DFT results

Crystal  System  Functional  Remark  ΔZPE of the forward barrier for H [eV]  Forward-barrier shift from zero-point motion with deuterium [eV]  ΔZPE‡_rev (H) [eV]  Zero-point energy correction to the reverse barrier for deuterium [eV]  Zero-point energy contribution to ΔE of reaction, with hydrogen [eV]  Difference in zero-point energy between products and reactants, with deuterium [eV]
V_O near the SiO2/polar-face 4H-SiC interface (model 3)  1.9 Å into the amorphous SiO2 from interface 1, the Si face, (0001), of 4H-SiC against SiO2, total charge 0, reaction: Si-Si + H2 → Si-H + H-Si  r2SCAN  one path at one site in one model; the reactants have a lower arrangement; only H's modes are counted; not checked against measurements  0.037  0.027  -0.110  -0.078  0.147  0.104